An unsupported (110) film with a thickness of 2.9 nm, made of cubic Mo (space group #229) (thickness: 13 atomic layers, adsorbate: F (ordered, top side only), coverage: 7.1 atoms/nm²) was studied in RPBE on rescaled r2SCAN geometries (remark: this method missed its lab check on elements' work functions), where its work function (mean of the top and bottom faces) equals 4.70 eV.

initially bare Ir(100), after adsorbing 13.6 O per nm² (1.18 nm² cell) was studied in r2SCAN+rVV10 (remark: this method missed its lab check on level shifts), where its work function equals 7.57 eV and its change in work function from the unmodified surface equals 1.83 eV.

1,3-cyclohexadiene adsorbed on Rh(100) (1.16 nm² cell, chd: 1,3-cyclohexadiene) was studied in rev-vdW-DF2 (remark: at best metastable in rev-vdW-DF2; a forced packing, past saturation; lies above a mixture of thinner and denser layers in rev-vdW-DF2), where its work function (4.3 per nm²) equals 3.60 eV and its mean Bader charge per adsorbate (4.3 per nm²) equals -0.27 e.